Computed values

We ran transition-state theory on ωB97M-V//PBE0-D3(BJ) on the gas-phase reaction ZnCl(NEt2) → ZnHCl + EtN=CHMe (remark: not checked against measurements) and found that its log10 of the high-pressure rate constant in s⁻¹ (200 °C) is -6.4, its log10 of the high-pressure rate constant in s⁻¹ (300 °C) is -2.9 and its log10 of the high-pressure rate constant in s⁻¹ (400 °C) is -0.4.